Computed values

At the HSE06 hybrid DFT level, NiSi(212)/Si(001) contact with In dopant atoms on interfacial Si sites (1.69×10¹⁴ per cm²) (remark: the contact is strongly strained; an idealized interface; the same calculation in r2SCAN failed its lab check) shows a ΔE$_{seg}$ (bulk Si → interface) of -1.46 eV, an energy of segregation to the interface from within NiSi of -0.81 eV and an impurity energy in bulk NiSi relative to bulk silicon of -0.64 eV.
At the r2SCAN+rVV10 level, Pb(001) on a TiO$_{2}$(101) (anatase type) substrate shows an interlayer distance at the interface of 2.46 angstrom.